Simulation summary

Calculations on AgPt2Zn2 (1 0 0) (space group P4/mbm, tetragonal) (11.0 Å film) with GGA-PBEsol yield a work function of 4.76 eV. Calculations on a two-dimensional (2D) nanosheet of GeSbSe (space group C2/m, monoclinic) (1 layer) with HSEsol yield an ionization potential of 5.04 eV. Calculations on a neutral Te vacancy in MoSeTe (space group P63mc) (24-atom cell, from the pure elements) with MACE-MPA-0 (machine-learned potential) (remark: doubtful: it includes the strain energy of another functional's geometry) yield a formation energy of 1.91 eV. Calculations on a (100)-oriented film of AgFe2Pd8 (about 13 Å thick (on the ordered crystal's own axes), with Ru for the outermost Fe) with GGA-PBEsol yield a work function of 4.73 eV.